First-principles data

ωB97M-V//ωB97X-D3(BJ) gives the unimolecular decomposition Fe(CO)3(NH3)⁻ → CO + Fe(CO)2(NH3)⁻ in vacuum (remark: not checked against measurements; spin-contaminated; a ground state's spin is unsure) an energy change on dissociation at 0 K of 1.61 eV.
ωB97M-V//ωB97X-D3(BJ) gives the gas-phase dissociation SiF4(thf)⁻ (in loosely held pieces) → SiF4⁻ + THF (thf: tetrahydrofuran) (remark: not checked against measurements; the ion is at best metastable; a dipole-bound anion wouldn't show in this basis) an energy change on dissociation at 0 K of 0.34 eV.
ωB97M-V//ωB97X-D3(BJ) predicts that the gas-phase dissociation GaCl2(NH3)⁻ (in loosely held pieces) → GaCl(NH3)⁻ (as loosely held pieces) + Cl (remark: not checked against measurements) has an energy change on dissociation at 0 K of 4.99 eV.
ωB97M-V//ωB97X-D3(BJ) gives loss of H⁺ from gas-phase RuH(CO)3⁺ leaving neutral Ru(CO)3 (remark: not checked against measurements) an energy change on dissociation at 0 K of 9.03 eV.
ωB97M-V//ωB97X-D3(BJ) gives gas-phase elimination of an atomic fluorine anion from ZrF3Cl⁻ to leave ZrF2Cl (remark: not checked against measurements) an energy change on dissociation at 0 K of 4.16 eV.
ωB97M-V//ωB97X-D3(BJ) predicts that the gas-phase dissociation SiMe2(SMe)⁺ → SiMe2⁺ + SMe (remark: not checked against measurements) has an energy change on dissociation at 0 K of 4.40 eV.
ωB97M-V//ωB97X-D3(BJ) gives the WH⁺ + F dissociation pathway of isolated WHF⁺ (remark: not checked against measurements) an energy change on dissociation at 0 K of 5.37 eV.
ωB97M-V//ωB97X-D3(BJ) gives the gas-phase dissociation SbH2(NCO)⁺ → SbH2⁺ + NCO (remark: not checked against measurements) an energy change on dissociation at 0 K of 2.35 eV.
ωB97M-V//ωB97X-D3(BJ) predicts that the gas-phase dissociation AlMe(OEt)⁻ → AlMe + OEt⁻ (remark: not checked against measurements) has an energy change on dissociation at 0 K of 2.79 eV.
ωB97M-V//ωB97X-D3(BJ) predicts that the dissociation of GaF(NH2)⁺ into GaF⁺ and NH2 in the gas phase (remark: not checked against measurements) has an energy change on dissociation at 0 K of 3.90 eV.
ωB97M-V//ωB97X-D3(BJ) predicts that gas-phase elimination of an atomic hydrogen anion from WH2Cl⁻ to leave WHCl (remark: not checked against measurements) has an energy change on dissociation at 0 K of 3.74 eV.
ωB97M-V//ωB97X-D3(BJ) gives the gas-phase dissociation Ir(iPr-amd)(CO)⁻ → Ir(CO)⁻ + iPr-amd (iPr-amd: N,N'-diisopropylacetamidinato) (remark: not checked against measurements) an energy change on dissociation at 0 K of 3.89 eV.
ωB97M-V//ωB97X-D3(BJ) gives the gas-phase dissociation SnMe(OMe)3⁺ → Sn(OMe)3⁺ + CH3 (remark: not checked against measurements) an energy change on dissociation at 0 K of 1.56 eV.
ωB97M-V//ωB97X-D3(BJ) predicts that the gas-phase dissociation Ru(dmbd)(CO)2⁺ → Ru(dmbd)(CO) + CO⁺ (dmbd: 2,3-dimethylbutadiene) (remark: not checked against measurements) has an energy change on dissociation at 0 K of 9.25 eV.
ωB97M-V//ωB97X-D3(BJ) predicts that the gas-phase reaction GeBrI⁻ → GeBr⁻ + I (remark: not checked against measurements) has an energy change on dissociation at 0 K of 3.07 eV.
ωB97M-V//ωB97X-D3(BJ) gives the gas-phase dissociation ZrF4(NMe3)⁻ → ZrF3(NMe3) + F⁻ (remark: not checked against measurements; the ion is at best metastable; a dipole-bound anion wouldn't show in this basis) an energy change on dissociation at 0 K of 3.30 eV.
ωB97M-V//ωB97X-D3(BJ) predicts that the gas-phase dissociation As(SiH3)⁻ → As + SiH3⁻ (remark: not checked against measurements) has an energy change on dissociation at 0 K of 2.60 eV.
ωB97M-V//ωB97X-D3(BJ) gives the reaction Mo(PF3)4⁺(g) → Mo(PF3)3(g) + PF3⁺(g) (remark: not checked against measurements) an energy change on dissociation at 0 K of 4.78 eV.
ωB97M-V//ωB97X-D3(BJ) gives the gas-phase dissociation CoCl(tmeda)⁺ → Co(tmeda)⁺ + Cl (tmeda: tetramethylethylenediamine) (remark: not checked against measurements) an energy change on dissociation at 0 K of 4.00 eV.
ωB97M-V//ωB97X-D3(BJ) predicts that the gas-phase dissociation Ge(OEt)2⁻ → Ge(OEt) + OEt⁻ (remark: not checked against measurements) has an energy change on dissociation at 0 K of 2.57 eV.
ωB97M-V//ωB97X-D3(BJ) predicts that the gas-phase dissociation ZnFCl⁻ → ZnCl + F⁻ (remark: not checked against measurements) has an energy change on dissociation at 0 K of 2.83 eV.
ωB97M-V//ωB97X-D3(BJ) predicts that the gas-phase dissociation Si(vinyl)⁺ → Si⁺ + C2H3 (remark: not checked against measurements) has an energy change on dissociation at 0 K of 4.84 eV.
ωB97M-V//ωB97X-D3(BJ) predicts that loss of O⁺ from gas-phase POI2⁺ leaving neutral PI2 (remark: not checked against measurements) has an energy change on dissociation at 0 K of 10.41 eV.
ωB97M-V//ωB97X-D3(BJ) gives gas-phase elimination of an atomic oxygen anion from RuO2Cl2⁻ to leave RuOCl2 (remark: not checked against measurements; unsure, as CCSD(T) disagrees; a ground state's spin is unsure) an energy change on dissociation at 0 K of 5.58 eV.
ωB97M-V//ωB97X-D3(BJ) predicts that LiCl⁺ → Cl⁺ + Li (gas phase) (remark: not checked against measurements) has an energy change on dissociation at 0 K of 8.14 eV.
ωB97M-V//ωB97X-D3(BJ) gives the reaction VCl3(SH)⁺(g) → VCl3(g) + SH⁺(g) (remark: not checked against measurements; unsure, as CCSD(T) disagrees) an energy change on dissociation at 0 K of 3.15 eV.
ωB97M-V//ωB97X-D3(BJ) predicts that the gas-phase dissociation ScCp⁺ → Sc + Cp⁺ (remark: not checked against measurements) has an energy change on dissociation at 0 K of 6.41 eV.
ωB97M-V//ωB97X-D3(BJ) predicts that the gas-phase dissociation GaCl2(OPh)⁻ → GaCl2⁻ + OPh (remark: not checked against measurements) has an energy change on dissociation at 0 K of 1.65 eV.
ωB97M-V//ωB97X-D3(BJ) gives the gas-phase dissociation BCl3(PMe3)⁺ (in loosely held pieces) → BCl2(PMe3)⁺ + Cl (remark: not checked against measurements) an energy change on dissociation at 0 K of 1.24 eV.
ωB97M-V//ωB97X-D3(BJ) gives the gas-phase dissociation HfH(iPr)3⁺ (rearranged) → HfH(iPr)2⁺ (rearranged) + iPr (remark: not checked against measurements) an energy change on dissociation at 0 K of 1.18 eV.
ωB97M-V//ωB97X-D3(BJ) predicts that the unimolecular decomposition Ir(PF3)3⁻ → PF3 + Ir(PF3)2⁻ in vacuum (remark: not checked against measurements) has an energy change on dissociation at 0 K of 2.45 eV.
ωB97M-V//ωB97X-D3(BJ) gives the gas-phase dissociation SiF2(NHtBu)⁺ → SiF2 + NHtBu⁺ (rearranged) (remark: not checked against measurements) an energy change on dissociation at 0 K of 0.15 eV.